Calculated properties

Crystal & Symmetry & Functional & Optical absorption per unit volume of a small spherical particle in water between 400 and 700 nm [μm²/μm³] & Optical absorption per unit volume of a small spherical particle in water between 700 and 1350 nm [μm²/μm³] \\
\hline
AgGa2 & I4/mcm & r²SCAN & 7.9 & 2.0 \\
In2Ga & C2/m & r²SCAN & 4.2 & 1.1 \\
YRhZn & P-62m & r²SCAN & 15 & 4.7 \\
ordered SrGa2.5Al1.5 & Ibam & r²SCAN & 9.5 & 4.4 \\
SrCu & Pnma & r²SCAN & 38 & 6.1 \\
Au6AlGe & I4/mmm & r²SCAN & 15 & 4.1 \\
ScMg2Sb & P4/mmm & r²SCAN & 16 & 8.4 \\
CeFe3B2 & Cmmm & r²SCAN & 14 & 4.2 \\
Y2ScAgC & P4/mmm & r²SCAN & 18 & 7.9 \\
Y3RuIn & Fmmm & r²SCAN & 16 & 5.6 \\
ScNiRu2C & P4/mmm & r²SCAN & 9.4 & 3.6 \\
Ca2LaCu4Si4 & Immm & r²SCAN & 21 & 7.8 \\
BaAlBi2 & Cmcm & r2SCAN+rVV10 & 13 & 6.3 \\
Sc3RuAl3Sn2 & P-62m & r²SCAN & 9.8 & 4.3 \\
Cu3Zn4 & P63/m & r²SCAN & 21 & 1.1 \\
Pd4Cu5Al & P-1 & r²SCAN & 20 & 4.8 \\